Simulation summary

Q: What does r²SCAN+rVV10 give for C11H12ClN3S2 [P-1]?
A: The elastic constant (C11) is 24.7 GPa, the elastic constant (C12) is 9.9 GPa, the elastic constant (C13) is 9.1 GPa, the elastic constant (C22) is 21.0 GPa, the elastic constant (C23) is 10.9 GPa and the elastic constant (C33) is 18.7 GPa.

Q: What does r2SCAN give for CoTa3 [Pm-3n]?
A: The permittivity at 633 nm (ε1) is -6.3 and the permittivity at 633 nm (ε2) is 42.

Task: estimate the r2SCAN result for AlGaZr [Pnma].
Answer: resistivity times mean free path along worst axis 52.1 ×10⁻¹⁶ Ω m²

Q: What does r²SCAN+rVV10 give for Ce2RbS6 [Immm]?
A: The field gradient Vzz (Rb) is -1.37 ×10²¹ V/m², the field gradient's asymmetry (Rb) is 0.01, the quadrupole coupling size (Rb) is 4.44 MHz and the highest NQR line (Rb) is 2.22 MHz.

Q: What does r²SCAN+rVV10 give for Ba4ClFN2 [R-3m]?
A: The formation energy is -1.8 eV/atom.

Q: What does r²SCAN+U give for YCrWO6 [P-31c]?
A: The electron density of states mass is 2.8 m_e, the effective density of conduction states at 300 K is 1.2e+20 per cm³, the distance to the next conduction band of its spin is 0.12 eV, the distance to the conduction bottom of the other spin is 0.08 eV, the hole mass is 6.2 m_e and the hole density of states mass is 10 m_e.

Task: estimate the HSE06 result for Cs2TmNpSe4 [P2/m] (remark: 4f levels left out).
Answer: computed least direct gap 1.50 eV

Q: What does r2SCAN give for Ag2BaS3SeV [P1]?
A: The electrons per atom (filled shells, Ag 4d) is 9.8, the band centre from the Fermi level (filled shells, Ag 4d) is -4.26 eV, the electrons per atom (filled shells, Ba 5p) is 6.0, the band centre from the Fermi level (filled shells, Ba 5p) is -13.43 eV, the electrons per atom (filled shells, V 3d) is 3.6 and the band centre from the Fermi level (filled shells, V 3d) is -2.81 eV.